Simulation summary

[DFT-r2SCAN] indium gallium zinc oxide (ZnInGaO₄) in R3m, #160, vanadium at the Zn position: distance from the V atom to its nearest neighbour, O (charge +3) = 1.74 Å, displacement of the V atom from the lattice site (charge +3) = 0.01 Å, distance from the V atom to its nearest neighbour, O (charge +2) = 1.80 Å, displacement of the V atom from the lattice site (charge +2) = 0.11 Å, distance from the V atom to its nearest neighbour, O (charge +1) = 1.92 Å, displacement of the V atom from the lattice site (charge +1) = 0.14 Å
[DFT-HSE06] monoclinic ZrO2 in P21/c, vanadium (V, which isn't a vacancy) on Zr's site: distance from the V atom to its nearest neighbour, O (charge +1) = 1.69 Å, displacement of the V atom from the lattice site (charge +1) = 0.23 Å, distance from the V atom to its nearest neighbour, O (charge 0) = 1.81 Å, displacement of the V atom from the lattice site (charge 0) = 0.17 Å, distance from the V atom to its nearest neighbour, O (charge -1) = 2.02 Å, displacement of the V atom from the lattice site (charge -1) = 0.07 Å